{"compound": "KIrS2", "space_group": "R-3m", "method": "hybrid DFT (HSE06)", "elastic constant C33 [GPa]": 91.70, "elastic constant C44 [GPa]": 35.45, "Poisson's ratio (Hill average)": 0.259, "longitudinal speed of sound in a polycrystal [km/s]": 4.741, "transverse speed of sound in a polycrystal [km/s]": 2.705, "elastic Debye temperature [K]": 330.1}
{"compound": "silicon disulfide", "space_group": "P42/nmc", "method": "rVV10", "elastic constant C33 [GPa]": 33.08, "elastic constant C44 [GPa]": 10.71, "Poisson's ratio (Hill average)": 0.267}
{"compound": "YSc2GaC", "space_group": "P4/mmm", "system": "on the lattice of YSc2AlC", "method": "DFT (r2SCAN)", "elastic constant C33 [GPa]": 210.8, "elastic constant C44 [GPa]": 69.04, "Poisson's ratio (Hill average)": 0.160, "longitudinal speed of sound in a polycrystal [km/s]": 6.716, "transverse speed of sound in a polycrystal [km/s]": 4.273, "elastic Debye temperature [K]": 515.7}
{"compound": "Ti2Si", "space_group": "I4/mcm", "method": "DFT (r2SCAN)", "elastic constant C33 [GPa]": 315.9, "elastic constant C44 [GPa]": 133.3, "Poisson's ratio (Hill average)": 0.204, "longitudinal speed of sound in a polycrystal [km/s]": 8.153, "transverse speed of sound in a polycrystal [km/s]": 4.973, "elastic Debye temperature [K]": 656.9}
{"compound": "HfW2N", "space_group": "P4/nmm", "method": "DFT (PBEsol)", "elastic constant C33 [GPa]": 520.5, "elastic constant C44 [GPa]": 129.5, "Poisson's ratio (Hill average)": 0.285, "longitudinal speed of sound in a polycrystal [km/s]": 5.370, "transverse speed of sound in a polycrystal [km/s]": 2.944, "elastic Debye temperature [K]": 408.6}
{"compound": "ordered IrGa0.2Al0.8", "space_group": "P4/mmm", "system": "on the lattice of Co5GaAl4", "method": "DFT (PBEsol)", "elastic constant C33 [GPa]": 733.3, "elastic constant C44 [GPa]": 244.8, "Poisson's ratio (Hill average)": 0.324, "longitudinal speed of sound in a polycrystal [km/s]": 6.864, "transverse speed of sound in a polycrystal [km/s]": 3.502, "elastic Debye temperature [K]": 520.8}
{"compound": "BeCdSnO4", "space_group": "I-4", "method": "hybrid DFT (HSE06)", "elastic constant C33 [GPa]": 95.76, "elastic constant C44 [GPa]": 42.76, "Poisson's ratio (Hill average)": 0.316, "longitudinal speed of sound in a polycrystal [km/s]": 5.275, "transverse speed of sound in a polycrystal [km/s]": 2.739, "elastic Debye temperature [K]": 383.2}
{"compound": "Y4BiS3", "space_group": "I4/mmm", "method": "hybrid DFT (HSE06)", "elastic constant C33 [GPa]": 217.1, "elastic constant C44 [GPa]": 26.20, "Poisson's ratio (Hill average)": 0.281, "longitudinal speed of sound in a polycrystal [km/s]": 4.925, "transverse speed of sound in a polycrystal [km/s]": 2.718, "elastic Debye temperature [K]": 313.9}
{"compound": "HfAuGa", "space_group": "P-62m", "system": "on the lattice of HfRhGa", "method": "DFT (PBEsol)", "elastic constant C33 [GPa]": 206.0, "elastic constant C44 [GPa]": 90.44, "Poisson's ratio (Hill average)": 0.380, "longitudinal speed of sound in a polycrystal [km/s]": 4.328, "transverse speed of sound in a polycrystal [km/s]": 1.906, "elastic Debye temperature [K]": 252.9}
{"compound": "Cs2LuScS4", "space_group": "R-3m", "method": "hybrid DFT (HSE06)", "elastic constant C33 [GPa]": 100.3, "elastic constant C44 [GPa]": 26.74, "Poisson's ratio (Hill average)": 0.242, "longitudinal speed of sound in a polycrystal [km/s]": 4.271, "transverse speed of sound in a polycrystal [km/s]": 2.491, "elastic Debye temperature [K]": 274.4}
{"compound": "lead(II) oxide", "space_group": "P63mc", "method": "DFT (LDA)", "elastic constant C33 [GPa]": 36.37, "elastic constant C44 [GPa]": 10.34, "Poisson's ratio (Hill average)": 0.412}
{"compound": "potassium bifluoride", "space_group": "P63/mmc", "system": "on the lattice of TlHF2", "method": "Hartree-Fock", "elastic constant C33 [GPa]": 23.84, "elastic constant C44 [GPa]": 3.31, "Poisson's ratio (Hill average)": 0.166, "longitudinal speed of sound in a polycrystal [km/s]": 2.619, "transverse speed of sound in a polycrystal [km/s]": 1.658, "elastic Debye temperature [K]": 192.4}
{"compound": "Pb2CdSnS4", "space_group": "R-3m", "method": "DFT (PBEsol)", "elastic constant C33 [GPa]": 93.10, "elastic constant C44 [GPa]": 35.81, "Poisson's ratio (Hill average)": 0.317, "longitudinal speed of sound in a polycrystal [km/s]": 3.877, "transverse speed of sound in a polycrystal [km/s]": 2.007, "elastic Debye temperature [K]": 233.2}
{"compound": "CsCrTe2", "space_group": "R3m", "method": "DFT (PBEsol)", "elastic constant C33 [GPa]": 68.49, "elastic constant C44 [GPa]": 21.60, "largest spin moment on one atom [μB]": 3.077, "magnetocrystalline anisotropy (positive for an easy axis) [meV/atom]": 0.063, "magnetocrystalline anisotropy per volume (positive for an easy axis) [MJ/m³]": 0.326, "orbital moment of the most magnetic element [μB]": 0.036}
{"compound": "BaHSI", "space_group": "P63mc", "method": "DFT (PBEsol)", "elastic constant C33 [GPa]": 27.40, "elastic constant C44 [GPa]": 7.52, "Poisson's ratio (Hill average)": 0.352, "longitudinal speed of sound in a polycrystal [km/s]": 2.663, "transverse speed of sound in a polycrystal [km/s]": 1.274, "elastic Debye temperature [K]": 133.9}
{"compound": "CoIrGeSi3", "space_group": "R3m", "method": "DFT (r2SCAN)", "elastic constant C33 [GPa]": 216.9, "elastic constant C44 [GPa]": 77.48, "Poisson's ratio (Hill average)": 0.343, "longitudinal speed of sound in a polycrystal [km/s]": 5.576, "transverse speed of sound in a polycrystal [km/s]": 2.728, "elastic Debye temperature [K]": 375.1}
{"compound": "Zr5IrGa2", "space_group": "I4/mmm", "method": "DFT (PBEsol)", "elastic constant C33 [GPa]": 152.3, "elastic constant C44 [GPa]": 62.37, "Poisson's ratio (Hill average)": 0.338, "longitudinal speed of sound in a polycrystal [km/s]": 4.687, "transverse speed of sound in a polycrystal [km/s]": 2.320, "elastic Debye temperature [K]": 292.7}
{"compound": "AsSb2Te4", "space_group": "R-3m", "method": "DFT (LDA)", "elastic constant C33 [GPa]": 65.35, "elastic constant C44 [GPa]": 29.56, "Poisson's ratio (Hill average)": 0.374}
{"compound": "Ta4FeCu3", "space_group": "P4/mmm", "method": "DFT (PBEsol)", "elastic constant C33 [GPa]": 265.9, "elastic constant C44 [GPa]": 97.72, "Poisson's ratio (Hill average)": 0.378, "longitudinal speed of sound in a polycrystal [km/s]": 4.457, "transverse speed of sound in a polycrystal [km/s]": 1.977, "elastic Debye temperature [K]": 273.1}
{"compound": "YRu2Cd3", "space_group": "P6/mmm", "method": "DFT (PBEsol)", "elastic constant C33 [GPa]": 234.2, "elastic constant C44 [GPa]": 49.62, "Poisson's ratio (Hill average)": 0.354, "longitudinal speed of sound in a polycrystal [km/s]": 4.386, "transverse speed of sound in a polycrystal [km/s]": 2.086, "elastic Debye temperature [K]": 260.0}
{"compound": "Ga4SiC4", "space_group": "P63mc", "method": "DFT (PBEsol)", "elastic constant C33 [GPa]": 292.2, "elastic constant C44 [GPa]": 98.75, "Poisson's ratio (Hill average)": 0.207, "longitudinal speed of sound in a polycrystal [km/s]": 7.514, "transverse speed of sound in a polycrystal [km/s]": 4.568, "elastic Debye temperature [K]": 659.5}
{"compound": "WPd8", "space_group": "I4/mmm", "method": "DFT (PBEsol)", "elastic constant C33 [GPa]": 291.8, "elastic constant C44 [GPa]": 113.9, "Poisson's ratio (Hill average)": 0.336, "longitudinal speed of sound in a polycrystal [km/s]": 5.029, "transverse speed of sound in a polycrystal [km/s]": 2.500, "elastic Debye temperature [K]": 342.1}
{"compound": "ordered MoS0.5Se1.5", "space_group": "P3m1", "method": "r2SCAN+D3(BJ)", "elastic constant C33 [GPa]": 54.76, "elastic constant C44 [GPa]": 17.36, "Poisson's ratio (Hill average)": 0.217}
{"compound": "Al4CN2Se", "space_group": "I-42m", "method": "DFT (r2SCAN)", "elastic constant C33 [GPa]": 204.8, "elastic constant C44 [GPa]": 132.2, "Poisson's ratio (Hill average)": 0.238, "longitudinal speed of sound in a polycrystal [km/s]": 8.805, "transverse speed of sound in a polycrystal [km/s]": 5.166, "elastic Debye temperature [K]": 722.9}